{"formula": "α-germanium selenide", "case": "Sc substituting for Ge", "xc": "r2SCAN+rVV10 with HSE06 band edges", "remark": "such peaks were too low in GaN; this method missed its lab check on levels", "PL peak position for radiative hole capture by the -1 charge state [eV]": 0.55}
{"formula": "carbon", "sg": "#227", "case": "Mg on a lattice site adjacent to a C vacancy, charge -1, spin 3/2, about C2h symmetry, nucleus: C with 4 C at 1.49 to 1.55 Å, 1.49 Å from the atom with the most spin, mean of 4 alike", "xc": "DD-PBE0 on HSE06 geometries", "remark": "the ground state is unsure", "isotropic ¹³C hyperfine coupling constant [MHz]": -4.88, "dipolar ¹³C hyperfine coupling constant T (A∥ = a_iso + 2T) [MHz]": 0.42, "Voronoi atomic spin population ρ [electrons]": -0.004}
{"formula": "CoCl2(10-14) plus one CoCl2 unit", "case": "reaction Co* + 2 Cl* + CH3CN(g) → CoCl2(CH3CN)(g) at the added Co atom (originally bonded to 4 Cl), 1.49 nm² supercell", "xc": "HSE06-D3(BJ)//r2SCAN+rVV10", "remark": "not checked against measurements", "overall reaction energy per atom removed [eV]": 0.50}
{"formula": "interstitial O near the interface of amorphous Al2O3 on monolayer MoS2", "case": "2.1 Å into the amorphous Al2O3 from interface 1, bonded to 1 Al + 1 O at charge +2, bonded to 2 Al + 1 H at charge -2, Fermi level at the VBM of monolayer MoS2, against O2 molecules", "xc": "r2SCAN+rVV10", "remark": "one site in one model; its depth differs with its charge; not checked against measurements", "E^f (q = +1) [eV]": 1.51}
{"formula": "transition state of the gas-phase protolysis Ni(CH2CHCH2)Cp + CH3CH2OH → Ni(CH3CH2O)Cp + CH3CHCH2", "case": "on the S = 1 surface", "xc": "ωB97X-D3(BJ)", "length of the breaking Ni–C bond [Å]": 2.17, "breaking-bond Ni-C MBO": 0.73, "length of the breaking H–O bond [Å]": 1.21, "breaking-bond H-O MBO": 0.42, "forming Ni–O bond length [Å]": 1.92, "Mayer bond order of the developing nickel–oxygen bond": 0.51}
{"formula": "bare Co(0001) facet", "case": "reaction WF4* → WF3* + F* (further dissociation; following WF6 → WF5* + F* and then WF5* → WF4* + F*; the grafted W is bonded to five Co of the surface), 0.84 nm² supercell", "xc": "transition-state theory on r2SCAN+rVV10", "remark": "not checked against measurements; a higher saddle may lie on the way", "log10[k(100 °C)/s⁻¹]": -7.1, "log10[k(200 °C)/s⁻¹]": -2.7, "log10[k(300 °C)/s⁻¹]": 0.1, "log10[k(400 °C)/s⁻¹]": 2.1}
{"formula": "the reaction RhCl(CO)2* + H* → Rh(CO)2* + HCl* on Si-terminated MnP-type RhSi(011) (axes b < a < c) precovered with 12.6 H per nm²", "case": "1.58 nm² cell", "xc": "RPBE//rev-vdW-DF2", "ΔΔE_TS (covered − clean, each vs. gas phase) [eV]": 1.65}
{"formula": "Ni at the coincidence interface of Rh(111) with O-terminated α-quartz SiO2(0001)", "case": "one solute atom per 0.81 nm², matched at 13:4 surface cells, rotated by 13.9°, SiO2 strained by -1.5% and -1.5%", "xc": "r²SCAN", "remark": "this method missed its lab check; an idealized interface, with no sites tried inside the SiO2; the host has moments that may be an artifact; the fracture surfaces are metastable; the bare oxygen-rich face may have a lower form", "Rice-Wang strengthening energy per solute atom (positive = strengthening, negative = embrittling), solute remaining on the Rh surface [eV]": 0.45, "W_sep(segregated) − W_sep(clean), solute on the Rh free surface [J m-2]": 0.09}
{"formula": "the reaction Si3H8* → SiH3SiH2SiH2* + H* on Ru/Si-terminated CsCl-type RuSi(110) precovered with 14.4 Si per nm²", "case": "0.97 nm² cell", "xc": "harmonic transition-state theory on RPBE//rev-vdW-DF2", "log₁₀ of the surface reaction probability per collision from the gas phase at 300 °C": -13.8}
{"formula": "Al2O3 on (0001) GaN", "case": "O vacancy with added 2 H (charge 0; 0.7 Å into the amorphous Al2O3 from the interface at the Ga face (0001) of GaN; nearest its centre are H at 0.9 Å, H at 1.4 Å and Ga at 1.6 Å) in a stack", "xc": "PBEsol on HSE06 geometries", "remark": "atoms' shifts narrowly missed their lab check; one small model of the interface; the glass has partly ordered", "initial-state N 1s binding energy shift due to the defect, for a single atom 3.9 Å from the defect centre [eV]": -0.05}
{"formula": "AlAs", "sg": "F-43m", "case": "B on Al's site at the As core of the perfect 60° dislocation, Burgers vector 1/2⟨110⟩, line along ⟨110⟩, glide plane (111), core structure: glide set, with a 5/7 ring and a single period, one defect per 16.1 Å of line", "xc": "r²SCAN", "remark": "not checked against measurements", "core-site defect level (+2/0) above bulk Ev [eV]": 0.76}
{"formula": "Cl on O's site in amorphous In-Ga-Zn oxide (In:Ga:Zn = 1:1:4)", "case": "at an O site originally bonded to Ga at 1.85 Å, Ga at 1.85 Å, Zn at 1.92 Å", "xc": "r²SCAN", "remark": "a learned potential made the glass; not checked against measurements; one site in one model", "Fermi level, counted upwards from the conduction band minimum, at which the ion takes two electrons and parts into a neutral O vacancy and a distant ion (charge +1) [eV]": 0.30}
{"formula": "an extra Rh atom in amorphous Y2Si2O7", "case": "charge 0, mean over cells' lowest sites", "xc": "r2SCAN+rVV10 on r2SCAN geometries", "remark": "not checked against measurements; a learned potential made the glass", "insertion energy relative to bulk Rh [eV]": 2.97, "solution energy referenced to the isolated Rh atom [eV]": -2.81}
{"formula": "a (001) superlattice of perovskite SrTiO3 and SrZrO3", "case": "1 and 3 cation planes in turn, stress-free, space group Pc", "xc": "GGA-PBEsol", "remark": "not checked against measurements", "calculated VBM–CBM gap [eV]": 3.00}
{"formula": "the reaction IrCp(CO)2* → Ir(cyclo[CCHCHCHCH])(CO)2* + H* on Ir(111) precovered with 3.7 NH per nm²", "case": "1.61 nm² cell", "xc": "RPBE//rev-vdW-DF2", "remark": "an adsorbate's ring lies on the surface, and has nearly left its metal; the layer has a lower arrangement that the search missed; the layer rearranges into a higher form than its reference, and a lower one may exist; the search may have missed a lower arrangement of the layer", "ETS − EIS, with the adsorbed reactant as initial state [eV]": 0.87}
{"formula": "O-vacancy–2F complex near the interface of an orthorhombic HfO2(100) layer on amorphous SiO2", "case": "0.3 Å from interface 1, on the orthorhombic HfO2 side", "xc": "HSE", "remark": "one site in one model; a metastable level; this method missed its lab check", "E(+1/0) − Ev, orthorhombic HfO2 [eV]": 1.16}
{"formula": "pseudomorphic Zr on bare cubic TaN(100)", "case": "1 monolayer", "xc": "r2SCAN+rVV10", "remark": "depends on the slab's thickness, as the crystal is unstable; includes a change of the substrate itself; a soft, vacancy-free slab, unlike the real crystal", "abs(μ_spin) per atom (Hirshfeld, top layer) [μ_B]": 0.38}
{"formula": "interstitial H in the near-interface region of the Al2SiO5/GaN(0001) system", "case": "3.3 Å inside the amorphous Al2SiO5 from interface 2, where it meets the N face (000-1) of GaN, charge +1 geometry bonded to 1 O, charge -1 geometry bonded to 2 Al", "xc": "HISS", "remark": "one site in one model; shallow levels aren't counted; includes a wider rearrangement of the stack", "charge state with minimum formation energy at the GaN VBM [e]": 1, "q (EF at GaN CBM) [e]": -1}
{"formula": "Rh", "sg": "Fm-3m", "case": "free-standing 3.08 nm thick (111) film, 14 atomic layers, with 8 O atoms/nm² adsorbed in an ordered layer on the top face, 300 K, current along [1-21]", "xc": "RPBE on rescaled r2SCAN geometries", "remark": "not checked against measurements", "ballistic-limit G/W [G₀/nm]": 61.3, "area-specific ballistic conductance G_bal/A [×10¹⁵ S/m²]": 1.53, "ballistic conductance per unit area relative to bulk": 0.676, "fraction of bulk conductivity at the same constant scattering time": 0.510}
{"formula": "(2×2)-O/Ru(0001) (0.25 ML, hcp hollow)", "case": "Zn atom (in CH3Zn; bonded to C, and to 3 Ru of the surface) of reacted ZnMe2 (split into CH3Zn (on Ru) and CH3 (on Ru)), surface coverage 0.99 nm⁻²", "xc": "RPBE ΔSCF on r2SCAN+rVV10 geometries", "remark": "not checked against measurements; other products may be lower", "core-level Zn 2p3/2 binding-energy shift (relative to Zn bonded to 2 C in gaseous ZnMe2, after adding the adsorbate-free surface's work function) [eV]": -2.45}
{"formula": "amorphous In-Ga oxide (In:Ga = 1:5)", "case": "O atom (bonded to 3 Ga; 2.49 Å from the defect) at an O vacancy holding one H (charge +1; as H on metal; the missing O was bonded to 1 In and 2 Ga; nearest metals Ga at 1.7 Å, In at 2.2 Å, Ga at 2.8 Å, Ga at 3.0 Å and Ga at 3.3 Å)", "xc": "r²SCAN", "remark": "such values missed their lab check; a learned potential made the glass; includes a lasting rearrangement of the glass", "¹⁷O quadrupolar coupling constant C_Q [MHz]": 6.11, "asymmetry parameter of the nuclear quadrupole interaction": 0.31}
{"formula": "reaction MoH2Cp2* + O* → MoH2(Cp)* + cyclo[CH(O)CHCHCHCH]* on Mo(110) precovered with 6.8 O per nm²", "case": "supercell area of 1.75 nm²", "xc": "harmonic transition-state theory on rev-vdW-DF2", "remark": "this method missed its lab check on clean surfaces' barriers; an adsorbate's ring lies on the surface, and has nearly left its metal; the barrier may be far too high, as the path may not begin at the reactant's lowest pose; the barrier may be too low, as DFT didn't follow the whole path; DFT didn't follow the whole path; may be too fast, as any rise to the separated fragments isn't counted", "log10 of the forward rate coefficient in s⁻¹ per surface site at 200 °C, for unit coverages of the reactants": -5.8, "log10 of the forward rate coefficient in s⁻¹ per surface site at 300 °C, for unit coverages of the reactants": -2.6, "log10 of the forward rate coefficient in s⁻¹ per surface site at 400 °C, for unit coverages of the reactants": -0.3}
{"formula": "bixbyite In2O3", "sg": "Ia-3", "case": "F on O's site next to Zn on In's site, charge +1, spin 1/2, on the In site with 6 O at a mean 2.19 Å, about C1 symmetry, nucleus: In with 6 O at 2.12 to 2.39 Å, 4.78 Å from the atom with the most spin", "xc": "DD-PBE0 on HSE06 geometries", "CQ(¹¹⁵In) [MHz]": -112, "Voronoi atomic spin population ρ [electrons]": -0.003}
{"formula": "amorphous TiSi2O6", "case": "one HCl molecule, at one cell's bottleneck, in a ring of 1 Ti, 7 Si and 8 O atoms, centred 1.76 Å from the nearest atom of the undisturbed glass, closest contact H to O 1.69 Å", "xc": "rev-vdW-DF2 on r2SCAN+rVV10 geometries", "remark": "not checked against measurements; a learned potential made the glass; bonds of the glass change; for the intact gas, which may also react with the glass; counted from a lower form of the glass", "permeation activation energy EP (maximum along the most favorable pathway through the glass, measured from the free gas) [eV]": 2.25, "diffusion activation energy ED (maximum along the most favourable pathway through the glass, measured from the most stable site) [eV]": 2.44}
{"formula": "a Si dangling bond (backed by two Si and one O) near the interface of HfO2 on Si(001)", "case": "0.4 Å into the Si from interface 1, the upper (001) face of Si against HfO2, total charge +1, reaction: Si-H → bare Si + H in a nearby bond", "xc": "HISS", "remark": "one path at one site in one model; the same calculation in HSE06 missed its lab check", "saddle-point energy vs. neutral passivated site plus a hole at EV of Si [eV]": 2.48, "FS energy w.r.t. neutral passivated site + h⁺ at E_VBM(Si) [eV]": 1.44}
{"formula": "β-Si3N4(10-10) with 4.5 × 10¹⁴ NH2/cm² and 4.5 × 10¹⁴ NH/cm²", "case": "etch step (*N)SiF3 + HCl(g) → *NH + SiClF3(g) (HCl breaking the last Si-N back bond; once the site has reacted with 2 HF; the site also has a dative bond to *NH2), cell area 1.32 nm²", "xc": "r2SCAN+rVV10", "r(N–H) (newly formed bond, product) [Å]": 1.01}
{"formula": "the reaction Hf(CpH)(NH2)Cl* → Hf(NH2)Cl* + CpH* on Hf/N-terminated HfN(100)", "xc": "RPBE//rev-vdW-DF2", "remark": "this method puts whole depositions too far uphill", "energy change of the surface reaction, each species adsorbed on its own [eV]": 0.62}
{"formula": "4H-SiC", "sg": "P63mc", "case": "B on C's site next to Cl on C's site, 4H polytype, charge +2, on the C site with 4 Si at 1.88 to 1.90 Å and the C site with 4 Si at 1.89 Å, atom: Cl with 4 Si at 2.25 to 2.33 Å, part of the defect", "xc": "PBEsol ΔSCF on r2SCAN geometries", "remark": "such values missed their lab check, which had only other elements", "Cl 2p BE shift referenced to the chlorine-on-carbon defect with charge +3 [eV]": -0.38}
{"formula": "clean Al(100) surface after uptake of 9.4 Br atoms/nm²", "case": "removal of one surface atom as AlBr3(g), 1.27 nm² supercell", "xc": "r2SCAN+rVV10", "remark": "not checked against measurements; a rebuilt layer, which a real surface needn't reach; an upper bound", "minimum removal energy over the sites sampled, any ligands coming from the surface [eV]": 1.06}
{"formula": "conversion of Cl2 and SiH(SiH3)3 to HCl and SiCl(SiH3)3 in an aqueous medium", "case": "undissociated species, c = 1 mol/L, pure H2O as implicit solvent only", "xc": "r2SCAN-D4/SMD//B3LYP-D4", "remark": "checked against only a few measurements", "Gibbs free energy change for the reaction at 25 °C [kJ mol⁻¹]": -267.5}
{"formula": "cubic SrTiO3", "sg": "Pm-3m", "case": "vanadium (V, which isn't a vacancy) on Ti's site", "xc": "HSE", "remark": "this method missed its lab check on levels", "E_ZPL (hole capture, initial charge 0) [eV]": 1.73, "lattice relaxation energy for hole capture by the 0 charge state [eV]": 0.99, "average phonon energy for hole capture in charge state 0 [meV]": 84, "lower bound on the HR factor for hole capture at charge 0": 11.7, "classical activation barrier to radiationless hole capture at a centre of charge 0 [eV]": 0.14, "PL peak position for radiative hole capture by the 0 charge state [eV]": 0.75}
{"formula": "aluminum nitride", "case": "Ru substituting for Al, charge -1, spin 1, about C3v symmetry, nucleus: N with 4 Al at 1.86 to 1.89 Å, 4.8 Å from the atom with the most spin, mean of 6 alike", "xc": "HSE", "remark": "the ground state is unsure", "Np↑ − Np↓ in the atom's PAW sphere [electrons]": 0.004}